Simulation summary

Q: What does hybrid DFT (HSE06) give for the perovskite CaHfS<sub>3</sub>(100) surface (3.5 Å thick film)?
A: The IP is 5.73 eV.

Q: What does hybrid DFT (HSE06) give for tungsten at the molybdenum position in VMo<sub>2</sub>S<sub>4</sub> [#2] (substituted fraction x = 1/8)?
A: The M<sub>tot</sub> per cell is 0.000 μB.

Q: What does PET-OMAD-S (machine-learned potential) give for CaPtAl4 [Cmcm]?
A: The enthalpy of formation is -0.61 eV per atom.

Task: estimate the SOGGA result for the (11-20) surface of Sc2C [P-3m1] (11.5 Å film) (remark: doubtful: it includes the strain energy of another functional's geometry).
Answer: surface formation energy 1.76 J m-2

Task: estimate the DFT (PBEsol) result for a neutral vacancy on the scandium sublattice (next to 3 As, 2 S and 1 Se) in Sc<sub>4</sub>As<sub>2</sub>SeS [#10] (32-atom supercell).
Answer: density of states within about 0.4 eV of the Fermi energy 0.303 states/eV per atom

Q: What does r2SCAN+rVV10 give for hafnium at the magnesium position in chalcopyrite MgSiP<sub>2</sub> [#122] (substituted fraction x = 1/10) (remark: doubtful: it includes the strain energy of another functional's geometry)?
A: The substitutional energy is 1.81 eV.

Task: estimate the hybrid DFT (HSE06) result for Fr2AgGaF6 [Fm-3m].
Answer: computed widest gap in the density of states around E<sub>F</sub> 4.793 eV and computed electronic gap between occupied and empty levels 4.793 eV

Q: What does r2SCAN-L give for Zr<sub>2</sub>In<sub>9</sub> [#164]?
A: The density of states within about 0.4 eV of the Fermi energy is 0.443 states/eV per atom.

Q: What does DFT (PBEsol) give for BaGa<sub>4</sub>Al<sub>3</sub> [#123]?
A: The bulk modulus K is 58 GPa.

Q: What does MACE-MPA-0 (machine-learned potential) give for KRbSn<sub>2</sub>SO<sub>2</sub> [#12] (remark: doubtful: the cell and its end members may not have kept one structure)?
A: The energy relative to the composition-weighted average of KRbSn<sub>2</sub>O<sub>3</sub> and KRbSn<sub>2</sub>S<sub>3</sub> in their R-3m forms is 17.85 meV/atom.

Task: estimate the DFT (r2SCAN) result for the HfTi<sub>2</sub>N(100) surface [#65] (11.4 Å thick film).
Answer: density of states within about 0.2 eV of the Fermi energy 0.660 states/eV per atom

Q: What does r2SCAN+SOC give for the La<sub>6</sub>SbTe<sub>3</sub>S<sub>2</sub>(010) surface [#12] (6.5 Å thick film)?
A: The density of states within about 0.2 eV of the Fermi energy is 0.529 states/eV per atom.

Q: What does DFT (PBEsol) give for MgRhCoSi [F-43m]?
A: The density of states within about 0.4 eV of the Fermi energy is 0.453 states/eV per atom.

Q: What does TM give for bismuth at the cadmium position (next to 1 S, 1 Se and 2 Te) in Cd<sub>4</sub>SSe<sub>2</sub>Te [#28] (substituted fraction x = 1/16) (remark: doubtful: it includes the strain energy of another functional's geometry)?
A: The substitutional energy is 1.71 eV.

Task: estimate the HSEsol result for a sheet of InGaS2Se [Cmc21] (2 layers).
Answer: IP 7.07 eV

Q: What does DFT (PBEsol) give for the Ni<sub>4</sub>Al(001) surface [#74] (5.9 Å thick film)?
A: The net magnetization is 0.24 μB per atom.

Task: estimate the DFT (r2SCAN) result for LaNi2GeSb [P4/nmm].
Answer: density of states within about 0.2 eV of the Fermi energy 0.468 states/eV per atom

Task: estimate the TM result for bismuth at the tin position in TlSnCl<sub>3</sub> [#2] (substituted fraction x = 1/6).
Answer: computed widest gap in the density of states around E<sub>F</sub> 1.421 eV and computed electronic gap between occupied and empty levels 0.589 eV

Q: What does DFT (LDA) give for a thin (001)-oriented layer of RuIr<sub>3</sub>Co (film thickness ~10 Å, plane indexed on the ordered lattice, Rh replacing the outermost Ir atoms)?
A: The density of states within about 0.2 eV of the Fermi energy is 1.308 states/eV per atom, the degree of spin polarisation around E<sub>F</sub> is 0.79 % and the maximum local spin moment is 1.117 μB.

Task: estimate the DFT (r2SCAN) result for the (010) surface of Cs4RhO4 [C2/m] (6.6 Å film).
Answer: net magnetization 0.33 μB per atom

Task: estimate the AM05 result for Ti<sub>6</sub>Bi<sub>2</sub>P [#189].
Answer: density of states within about 0.2 eV of the Fermi energy 1.011 states/eV per atom

Task: estimate the DFT (LDA) result for the Mg<sub>6</sub>In<sub>2</sub>Ga(10-10) surface [#189] (20.8 Å thick film).
Answer: work function Φ 4.17 eV

Task: estimate the hybrid DFT (HSE06) result for the (001) surface of epsilon1-Cu3Ge [Pmmn] (9.0 Å film).
Answer: computed electronic band gap 0.00 eV

Task: estimate the MS0 result for PrCu2P2 [No. 129].
Answer: net magnetization 0.44 μB per atom